{"compound": "cubic NbV", "space_group": "No. 221", "method": "BLYP", "density of electronic states g(E) within roughly 0.4 eV on either side of the Fermi level [states/eV per atom]": 1.661, "mixing energy relative to V and Nb in the Im-3m structure [meV per atom]": 50.93}
{"compound": "hexagonal close-packed calcium", "system": "initial structure: hcp", "method": "GGA-PBEsol", "phonon-limited electrical resistivity ρc at 300 K [μΩ cm]": 7.882, "electronic MFP λe (T = 300 K) [nm]": 29.55, "lab value": "Ca (Fm-3m): resistivity 3.45 μΩ cm (293 K, electrical conductivity)"}
{"compound": "cubic CCd2", "space_group": "No. 225", "method": "GGA-PBEsol", "mean atomic volume [A^3/atom]": 16.2}
{"compound": "B2 CoGa", "space_group": "No. 221", "system": "cell parameters taken from CoAl", "method": "GGA-PBE", "density of electronic states g(E) within roughly 0.2 eV on either side of the Fermi level [states/eV per atom]": 0.589, "mean carrier speed at the Fermi energy [10⁵ m/s]": 2.833, "spin polarization near the Fermi level [%]": 27.04, "highest spin magnetic moment among all atomic sites [μ_B]": 0.111}
{"compound": "3C-SiC", "space_group": "F-43m", "system": "+1.5% biaxial strain in the (110) plane", "method": "GGA-PBEsol", "calculated smallest direct gap [eV]": 4.234, "lab value": "unstrained SiC (cubic, F-43m): smallest direct gap 6.0 eV (300 K)"}
{"compound": "orthorhombic CNNbTi", "space_group": "No. 25", "method": "GGA-PBEsol", "remark": "without LO-TO splitting", "highest phonon wavenumber at q = 0 (without LO–TO splitting) [cm⁻¹]": 600}
{"compound": "rocksalt rubidium hydride", "method": "PET-OMAD-S (machine-learned potential)", "remark": "without LO-TO splitting", "highest phonon wavenumber at q = 0 (without LO–TO splitting) [cm⁻¹]": 405}
{"compound": "trigonal CNNbZr", "space_group": "No. 156", "method": "GGA-PBEsol", "density of electronic states g(E) within roughly 0.2 eV on either side of the Fermi level [states/eV per atom]": 0.200, "mean carrier speed at the Fermi energy [10⁵ m/s]": 4.837, "GH [GPa]": 160.9, "VRH-averaged elastic modulus E [GPa]": 405.9, "c11 [GPa]": 527.0, "c12 [GPa]": 166.0}